Simulation summary

r2SCAN run on La2CoMnO6 in R-3, (11-20) surface, 5.5 Å film finished: electron affinity = 5.06 eV
r2SCAN+rVV10 run on orthorhombic YNiO3, (0 0 1) slab, film thickness 7.7 Å finished: electron affinity = 5.79 eV
r2SCAN run on elpasolite Rb2NaCrF6, (1 1 0) slab, film thickness 11.9 Å finished: electron affinity = 2.36 eV
HSEsol run on Pt3 S3 Se7 V2, sheet (remark: doubtful) finished: electron affinity = 4.98 eV
r2SCAN+rVV10 run on WTe2 in P-6m2, sheet, 3 layers finished: electron affinity = 3.70 eV
r2SCAN run on Cd3 Hg2 S4 Se1 in I-4m2, (1 0 0) slab, film thickness 4.2 Å finished: electron affinity = 3.98 eV
r2SCAN run on CaZrV2O8 in I-4m2, (100) surface, 7.0 Å film finished: electron affinity = 4.59 eV
PBEsol+D3(BJ) run on Bi1 Br1 Se1 in P6_3mc, sheet, 2 monolayers (remark: doubtful) finished: electron affinity = 5.05 eV
PBEsol run on Ba1 Br2 Hg1 O2 Pb1 in Cm, (0 1 0) slab, film thickness 8.2 Å finished: electron affinity = 2.58 eV
r2SCAN+D4 run on Cd4 Te5 Zn1 in I-4, (1 0 0) slab, film thickness 15.2 Å finished: electron affinity = 4.12 eV
PBEsol run on Cl2 Cs2 F4 Ti1 in C2/m, (0 1 0) slab, film thickness 3.4 Å finished: electron affinity = 3.44 eV
PBEsol+D3(BJ) run on Hg2SeTe in Pmn21, (110) surface, 12.0 Å film finished: electron affinity = 4.32 eV